an O vacancy holding one H in amorphous In-Ga-Zn oxide (In:Ga:Zn = 1:2:1), mean over 7 sites with 1 In + 2 Ga around the site; HSE (remark: a learned potential made the glass; not checked against measurements; leaves out levels buried in the valence band; some of its traps are shallow in r2SCAN, and may ionise in a larger cell); E_d − E_C (filled KS defect level), q = -1 -1.31 eV
interstitial H in amorphous InGaZnO4 (cooled at 3 K/ps), mean over sites; r²SCAN (remark: a learned potential made the glass; not checked against measurements; leaves out levels buried in the valence band, so may be too shallow; some of its traps are shallow in r2SCAN, and may ionise in a larger cell); filled Kohn-Sham defect level relative to the conduction band minimum (charge -1, as a hydroxyl beside two trapped electrons) -0.32 eV
V_O in amorphous Ga-Zn-O (Ga:Zn = 1:1 at. ratio), mean over 6 sites with 1 Ga + 3 Zn around the O site; HSE (remark: a learned potential made the glass; probably too shallow; leaves out levels buried in the valence band); E_d − E_C (filled KS defect level), q = 0 -1.96 eV